Task: estimate the r2SCAN+rVV10 result for Sr2CeHfAs4 [No. 10].
Answer: electron effective mass 0.56 electron masses

Q: What does r2SCAN+rVV10 give for Sr4As2Te [No. 227]?
A: The electron effective mass is 0.41 electron masses.

Task: estimate the r2SCAN meta-GGA result for Li2AgBiCl6 [No. 146].
Answer: electron effective mass 0.94 electron masses

Q: What does r2SCAN+rVV10 give for RaPb2S3 [No. 71]?
A: The electron effective mass is 0.31 electron masses.

Q: What does r2SCAN meta-GGA give for PbMoO3(SeO3) [No. 2]?
A: The electron effective mass is 1.40 electron masses.

Task: estimate the r2SCAN+rVV10 result for LiZnI3 [No. 2].
Answer: electron effective mass 0.77 electron masses

Task: estimate the r2SCAN+rVV10 result for RbAg2Br2Cl [No. 11].
Answer: electron effective mass 0.48 electron masses

Task: estimate the r2SCAN meta-GGA result for Mg4P6N12S [I-43m].
Answer: electron effective mass 0.50 electron masses

Task: estimate the r2SCAN meta-GGA result for Sc(OH)3 [R-3].
Answer: electron effective mass 3.00 electron masses

Q: What does r2SCAN meta-GGA give for Pb2Ti4O9F2 [C2/m]?
A: The electron effective mass is 2.40 electron masses.

Task: estimate the r2SCAN+rVV10 result for SrLaAgSe3 [No. 63].
Answer: electron effective mass 0.92 electron masses

Q: What does r2SCAN meta-GGA give for LaScGe2O7 [No. 5]?
A: The electron effective mass is 0.52 electron masses.

Task: estimate the r2SCAN+U result for CsMn2O4 [No. 59].
Answer: electron effective mass 1.30 electron masses

Task: estimate the r2SCAN meta-GGA result for FrK5F6 [No. 12].
Answer: electron effective mass 0.50 electron masses

Task: estimate the r2SCAN meta-GGA result for BaRh2Ge4S6 [Pbca].
Answer: electron effective mass 0.70 electron masses

Q: What does r2SCAN+rVV10 give for Pb3MgCl8 [No. 166]?
A: The electron effective mass is 0.79 electron masses.

Q: What does r2SCAN+rVV10 give for C10H8CoN2S2 [C2/c]?
A: The electron effective mass is 41.00 electron masses.

Task: estimate the r2SCAN meta-GGA result for Eu2SiS4 (europium thiosilicate) [No. 4].
Answer: electron effective mass 0.71 electron masses

Q: What does r2SCAN+U+rVV10 give for CsBiMnCl6 [No. 149]?
A: The electron effective mass is 1.70 electron masses.

Task: estimate the r2SCAN meta-GGA result for ScNbO4 (scandium niobate) [No. 30].
Answer: electron effective mass 2.60 electron masses

Q: What does r2SCAN+rVV10 give for SiTe (silicon monotelluride) [No. 5]?
A: The electron effective mass is 0.38 electron masses.

Task: estimate the r2SCAN+rVV10 result for C5H13NO [No. 19].
Answer: electron effective mass 2.90 electron masses

Task: estimate the r2SCAN+rVV10 result for Na2BiInBr6 [No. 146].
Answer: electron effective mass 1.50 electron masses

Task: estimate the r2SCAN meta-GGA result for NaCdP [No. 62].
Answer: electron effective mass 0.08 electron masses

Q: What does r2SCAN meta-GGA give for CaSO3 (calcium sulfite) [No. 14]?
A: The electron effective mass is 2.50 electron masses.

Task: estimate the r2SCAN meta-GGA result for BiGa2OF7 [No. 44].
Answer: electron effective mass 0.94 electron masses

Q: What does r2SCAN+rVV10 give for Na2Y(CO3)2(OH) [C2/c]?
A: The electron effective mass is 2.10 electron masses.

Q: What does r2SCAN meta-GGA give for BaAlF5 (barium pentafluoroaluminate) [No. 15]?
A: The electron effective mass is 0.93 electron masses.

Q: What does r2SCAN meta-GGA give for NaCaTmF6 [No. 143]?
A: The electron effective mass is 0.58 electron masses.

Q: What does r2SCAN+rVV10 give for C12H6N4O2Zn [No. 7]?
A: The electron effective mass is 5.70 electron masses.

Q: What does r2SCAN meta-GGA give for NaLi4TaO5 [No. 12]?
A: The electron effective mass is 1.20 electron masses.

Q: What does r2SCAN meta-GGA give for K2ZrSi3O9 [No. 176]?
A: The electron effective mass is 0.56 electron masses.